Crystal & Symmetry & Functional & Remark & Y$_3$C–Sc$_3$C mixing energy (Immm endmembers as reference) [meV per atom] \\
\hline
yttrium scandium carbide Y$_3$Sc$_3$C$_2$ & C2 & r2SCAN-L & doubtful: it includes the strain energy of another functional's geometry & 32.26 \\